{"formula": "CCCHCCHCC* dissociation into CCHCCHCC* and C* on Ru(101̄5)", "xc": "harmonic transition-state theory on r2SCAN+rVV10//rev-vdW-DF2", "remark": "the same calculation in rev-vdW-DF2 missed its lab check on barriers; the barrier may be too low, as DFT didn't follow the whole path", "log10(k_1/s⁻¹), forward step, T = 200 °C": 0.1, "log10(k_1/s⁻¹), forward step, T = 300 °C": 2.3, "log10(k_1/s⁻¹), forward step, T = 400 °C": 3.8, "log10(k_rev/s⁻¹) at 300 °C, per site at unit coverages": -0.7}
{"formula": "the reaction MoHCp(CO)2* → MoH(CO)2* + (Cp)* on Mo(110)", "xc": "harmonic transition-state theory on r2SCAN+rVV10//rev-vdW-DF2", "remark": "the same calculation in rev-vdW-DF2 missed its lab check on barriers; a lower path, on which other bonds change too, may exist; DFT didn't follow the whole path", "log10(k_1/s⁻¹), forward step, T = 200 °C": -8.0, "log10(k_1/s⁻¹), forward step, T = 300 °C": -4.2, "log10(k_1/s⁻¹), forward step, T = 400 °C": -1.5, "log10(k_rev/s⁻¹) at 300 °C, per site at unit coverages": -3.7}